Calculated properties

DFT (r2SCAN) gives Ca3Ni2Ga4 (C2/m, No. 12) a plasma frequency of 3.03 eV, a rms Fermi velocity of 3.89 ×10⁵ m/s, a resistivity times mean free path of 22.0 ×10⁻¹⁶ Ω m², a lowest plasma frequency of 2.10 eV, a highest plasma frequency of 3.80 eV and a resistivity times mean free path along best axis of 14.6 ×10⁻¹⁶ Ω m². hybrid DFT (HSE06) predicts that MgGa2GeN4 (I-42m, No. 121) has a calculated band gap of 3.43 eV. DFT (r2SCAN) predicts that SrLa2MgRu (P4/mmm) has a reflectance (450 nm) of 46 %, a reflectance (550 nm) of 52 %, a reflectance (633 nm) of 57 % and a reflectance (650 nm) of 58 %. DFT (r2SCAN) predicts that Mg14ZrSn (Amm2, No. 38) has a volume of 22.4 Å³ per atom.